First-principles data

Y4Ru3Rh (space group Pmmm) by r²SCAN → unscreened intraband plasma energy 6.19 eV, unscreened plasma energy (minimum over polarisation directions) 5.89 eV, ħω of the lowest plasmon 11.55 eV, localised surface plasmon Q factor (−ε1/ε2) for 633 nm light 0.17, solar absorptance at zero transmittance 41 %, luminous transmittance of a 10 nm thick film 39 %
Ca2Pd5Ge2 (space group P4/mmm) by r²SCAN → Vzz at the Ge nucleus 4.23 ×10²¹ V/m², EFG asymmetry parameter η at the Ge site 0.00, absolute value of the nuclear quadrupole coupling constant of germanium 20.0 MHz, highest NQR transition frequency for Ge 3.34 MHz
RaCo2N2 (space group I4/mcm) by HSE06 → calculated energy band gap 1.32 eV
Cu2HfTe2Se (space group C2/m) by r²SCAN → bulk elastic modulus 44 GPa
La2NiSnN (space group P2_1/m) by r²SCAN → L* (CIELAB colour) 69, CIE 1976 a* coordinate 3, yellowness (b*) 2, CIELAB chroma 3
AgAu2Zn4 (space group P2_1/m) by r²SCAN → calculated energy band gap 0.00 eV
Y2RuIr3Ga4 (space group P-4m2) by r²SCAN → Ga 4s orbital occupancy per atom 1.1, mean energy of the filled gallium 4s states measured from the Fermi level -7.15 eV, Ga 4p orbital occupancy per atom 2.1, mean energy of the filled gallium 4p states measured from the Fermi level -3.46 eV
YNi6Pt6 (space group Immm) by r²SCAN → free-carrier plasma frequency 3.74 eV, RMS Fermi velocity 3.28 ×10⁵ m/s, electrical resistivity times electron MFP 14.8 ×10⁻¹⁶ Ω m², smallest intraband plasma frequency 3.08 eV, maximum plasma energy ħω_p 4.26 eV, resistivity × MFP along the best axis 10.6 ×10⁻¹⁶ Ω m²
CoPt3 (space group Cmmm) by r²SCAN → product of resistivity and electron mean free path along the least favourable axis 9.60 ×10⁻¹⁶ Ω m², spin polarization P of the electric current 17 %
Ca3Au4Zn2In2 (space group P-3m1) by r²SCAN → absolute value of the nuclear quadrupole coupling constant of indium 22.1 MHz, highest NQR transition frequency for In 3.68 MHz
BiInSnO6 (space group P4_2nm) by r²SCAN → electron effective mass m* 0.17 mₑ
Ba6SbP3 (space group P2_1/m) by r2SCAN+rVV10 → ΔHf -1.25 eV/atom
Mn5Ge2 (space group Ibam) by r²SCAN → Fermi-level DOS projected onto Mn 3d orbitals (per eV per Mn atom) 0.68, Fermi-level DOS projected onto Ge 4s orbitals (per eV per Ge atom) 0.009, Fermi-level DOS projected onto Ge 4p orbitals (per eV per Ge atom) 0.28
Tl3VBr7 (space group C2) by r2SCAN+U+rVV10 → mean energy of the filled bromine 4p states measured from the Fermi level -2.55 eV
ScRuIrGa (space group Pmmm) by r²SCAN → average volume per atom 14.8 A^3/atom
SmCuPb (space group P6_3/mmc) by r²SCAN → Sm 5d orbital occupancy per atom 2.1, mean energy of the filled samarium 5d states measured from the Fermi level -2.20 eV, Cu 3d orbital occupancy per atom 9.7, mean energy of the filled copper 3d states measured from the Fermi level -3.07 eV, Pb 6s orbital occupancy per atom 1.5, mean energy of the filled lead 6s states measured from the Fermi level -9.28 eV
Y5BTe2 (space group Pbam) by r2SCAN+rVV10 → average QTAIM charge of Y 1.23 e, average QTAIM charge of B -2.55 e, average QTAIM charge of Te -1.79 e
BaPd3In (space group Imma) by r²SCAN → L* (CIELAB colour) 79, CIE 1976 a* coordinate -1, yellowness (b*) -1, CIELAB chroma 1
Cu2AuF8 (space group C2/m) by r2SCAN+rVV10 → Cu magnetic moment 0.40 μ_B
TaNi2S3 (space group P21/m) by HSE06 → calculated energy band gap 0.00 eV
Hf4ZnC2P (space group P-6m2) by r²SCAN → density of states at the Fermi level 0.44 per eV per atom
La5Au2Sb (space group I4/mcm) by r²SCAN → net magnetic moment μ 0.14 μB/atom
TlBa2PuO6 (space group C2/m) by r²SCAN → ΔHf -2.55 eV/atom
C17H11Cl2N3Zn (space group P-1) by r2SCAN+rVV10 shifted to the HSE06 gap → calculated E_onset − Eg 0.07 eV, direct-transition absorption onset at α = 10 × 10⁴ cm⁻¹ 3.04 eV, direct absorption coefficient at 589 nm 0.00 per μm, theoretical maximum power conversion efficiency of a 0.5 μm thick solar cell from direct absorption 14.3 %